Calculated properties

We ran hybrid DFT (HSE06) on an O atom (bonded to 1 Si at 1.60 Å and 1 Hf at 1.97 Å with an angle of 146°; 0.8 Å into the amorphous SiO2 from the SiO2/HfO2 interface nearest the channel's lower face) in a stack of HfO2/SiO2 on Si(001) (model 2) (remark: one small model of the interface) and found that its ground-state IAO charge of O is -0.87 e.